Computed values

Q: What does r2SCAN+rVV10 give for the (010) face of Pd(SO₄)₂ [No. 12] (2 O termination above PdS₂O₄)?
A: The theoretical band gap at the surface is 1.58 eV.

Task: estimate the r2SCAN+rVV10 result for the (001) face of KDy(C₂O₄)(SO₄)·H₂O [No. 14] (O termination above 2 H (out of DyH₂), O, S, 2 O, O, Dy (out of DyH₂) and O) (remark: 4f levels left out).
Answer: theoretical band gap at the surface 2.59 eV

Task: estimate the r²SCAN result for the (011) face of Ba₃Sr₄O₇ [No. 71] (half a plane of O termination above Sr, O, Sr, O and Ba).
Answer: theoretical band gap at the surface 2.54 eV

Q: What does r2SCAN+U give for the (01-12) surface of ZnWF6 [R-3] (ending in half a plane of F over 2 F and ZnW)?
A: The theoretical band gap at the surface is 1.93 eV.

Task: estimate the r2SCAN+rVV10 result for the (10-1) face of BiScSe₃ [No. 11] (Se termination above Se and Sc).
Answer: theoretical band gap at the surface 1.16 eV

Task: estimate the r2SCAN+rVV10 result for the (001) face of BiInS₃ [No. 62] (S termination above Bi).
Answer: theoretical band gap at the surface 1.73 eV

Task: estimate the r2SCAN+rVV10 result for the (10-14) face of SiAsTe₃ [No. 148] (Te termination above AsTe and Si).
Answer: theoretical band gap at the surface 0.78 eV

Q: What does r2SCAN+U give for the (0001) face of NiAs₂O₆ [No. 162] (half a plane of Ni termination above 3 O)?
A: The theoretical band gap at the surface is 2.79 eV.

Q: What does r²SCAN give for the (10-14) face of layered LiRhO₂ (LiRhO₂ termination above LiRhO₂)?
A: The theoretical band gap at the surface is 1.05 eV.

Q: What does r²SCAN give for the (010) face of scandium(III) sulfide [No. 12] (ScS₂ termination above Sc₂S₂)?
A: The theoretical band gap at the surface is 1.31 eV.

Task: estimate the r2SCAN+U result for the (001) face of Sr₄Mn₃O₁₀ [No. 64] (half a plane of O termination above SrMnO₂).
Answer: theoretical band gap at the surface 1.60 eV

Task: estimate the r²SCAN result for the (10-10) face of GdCuO₂ [No. 194] (CuO₂ termination above 2 Gd).
Answer: theoretical band gap at the surface 2.40 eV